| Compound | Case | Functional | Remark | Result |
|---|---|---|---|---|
| wurtzite AlN with In on 8.33% of the cation sites | (0001) film at -2% biaxial strain, one quasi-random Al44In4N48 cell, single domain | r²SCAN | not checked against measurements | e33 1.07 C m⁻²; e31 -0.69 C m⁻²; e15 -0.46 C m⁻²; substrate-clamped piezoelectric coefficient (e31,f) -0.97 C m⁻² |
| wurtzite ZnO with Se on 8.33% of the anion sites | stress-free, Zn48O44Se4 cell, single domain | HSE06 | not checked against measurements | e33 1.11 C m⁻²; e31 -0.49 C m⁻²; e15 -0.40 C m⁻²; substrate-clamped piezoelectric coefficient (e31,f) -0.99 C m⁻² |
| wurtzite AlN with Be on 12.5% of the cation sites and Hf on 12.5% of the cation sites | stress-free, one quasi-random Al36Be6Hf6N48 cell, single domain | PBEsol | not checked against measurements | e33 2.55 C m⁻²; e31 -0.79 C m⁻²; e15 -0.24 C m⁻²; substrate-clamped piezoelectric coefficient (e31,f) -2.03 C m⁻² |
| ZrO2, polar orthorhombic Pca21 structure, O sublattice 3.12% vacant with no charge compensation | (001) film at +2% biaxial strain, Zr32O62 cell, single domain, axis 1 the long one and 3 along the polarization as counted from fluorite | r²SCAN | not checked against measurements | e33 -2.46 C m⁻²; e31 -3.03 C m⁻²; e32 -2.18 C m⁻²; e15 -0.56 C m⁻²; e24 0.55 C m⁻² |
| polar orthorhombic (Pca21) ZrO2 with Be on 6.25% of the cation sites and compensating vacancies on 3.12% of the O sites | stress-free, one quasi-random Zr30Be2O62 cell, single domain, axis 1 the long one and 3 along the polarization as counted from fluorite | LDA | not checked against measurements | e33 -1.06 C m⁻²; e31 -0.71 C m⁻²; e32 -1.18 C m⁻²; e15 -0.08 C m⁻²; e24 0.63 C m⁻² |
| erbium-doped Hf0.5Zr0.5O2 in the polar Pca2_1 phase, Er on 6.25% of cation sites with compensating V_O on 1.56% of O sites | (111) film at +2% biaxial strain, one quasi-random Hf15Zr15Er2O63 cell, single domain, axis 1 the long one and 3 along the polarization as counted from fluorite | PBEsol | not checked against measurements | e33 -1.21 C m⁻²; e31 -2.02 C m⁻²; e32 -1.76 C m⁻²; e15 -0.31 C m⁻²; e24 0.76 C m⁻² |
| Lu-substituted wurtzite AlN (8.33% cation-site substitution) | (0001) film at -3% biaxial strain, one quasi-random Al44Lu4N48 cell, single domain | r²SCAN+rVV10 | not checked against measurements | e33 1.08 C m⁻²; e31 -0.76 C m⁻²; e15 -0.54 C m⁻²; substrate-clamped piezoelectric coefficient (e31,f) -1.09 C m⁻² |
| wurtzite GaN with Lu on 4.17% of the cation sites | stress-free, one quasi-random Ga46Lu2N48 cell, single domain | LDA | not checked against measurements | e33 0.89 C m⁻²; e31 -0.47 C m⁻²; e15 -0.32 C m⁻²; substrate-clamped piezoelectric coefficient (e31,f) -0.72 C m⁻² |
| zinc-doped Hf0.5Zr0.5O2 in the polar Pca2_1 phase, Zn on 3.12% of cation sites with compensating V_O on 1.56% of O sites | (111) film at -2% biaxial strain, one quasi-random Zr16Hf15ZnO63 cell, single domain, axis 1 the long one and 3 along the polarization as counted from fluorite | r²SCAN+rVV10 | not checked against measurements | e33 -1.91 C m⁻²; e31 -1.25 C m⁻²; e32 -1.81 C m⁻²; e15 -0.18 C m⁻²; e24 0.67 C m⁻² |
| lanthanum-doped HfO2 in the polar Pca2_1 phase, La on 6.25% of cation sites with compensating V_O on 1.56% of O sites | (001) film at +1% biaxial strain, one quasi-random Hf30La2O63 cell, single domain, axis 1 the long one and 3 along the polarization as counted from fluorite | LDA | not checked against measurements | e33 -1.77 C m⁻²; e31 -1.68 C m⁻²; e32 -1.49 C m⁻²; e15 -0.33 C m⁻²; e24 0.57 C m⁻² |
| Mg and Ti co-doped wurtzite GaN (12.5% and 12.5% of cation sites, respectively) | stress-free, one quasi-random Ga36Mg6Ti6N48 cell, single domain | HSE06 | not checked against measurements | e33 1.04 C m⁻²; e31 -0.40 C m⁻²; e15 -0.22 C m⁻²; substrate-clamped piezoelectric coefficient (e31,f) -0.76 C m⁻² |
| Pca2_1 Hf0.5Zr0.5O2:(Al,Ga) with 3.12% Al and 3.12% Ga on the cation sublattice and 1.56% charge-compensating V_O on the O sublattice | stress-free, one quasi-random Hf15Zr15AlGaO63 cell, single domain, axis 1 the long one and 3 along the polarization as counted from fluorite | PBEsol | not checked against measurements | e33 -1.44 C m⁻²; e31 -1.74 C m⁻²; e32 -1.63 C m⁻²; e15 -0.37 C m⁻²; e24 1.01 C m⁻² |